Simulation summary

* amorphous 5:1:3 indium-gallium-zinc oxide, Ga atom (neighbours O at 1.90, 1.92, 1.96 and 1.99 Å; H at 1.74 Å; nearest metal In at 3.07 Å; 1.74 Å from the defect) at an O vacancy holding one H (charge +1; as H on metal; the missing O was bonded to 3 In and 1 Ga; nearest metals Ga at 1.8 Å, In at 2.2 Å, In at 2.3 Å, In at 2.3 Å and In at 3.4 Å): r2SCAN ΔSCF (remark: not checked against measurements; a learned potential made the glass; without the cell's charged background, about 0.2 eV higher per unit of positive charge) core-level Ga 2p binding-energy shift (relative to its element's mean in the defect-free film) 0.19 eV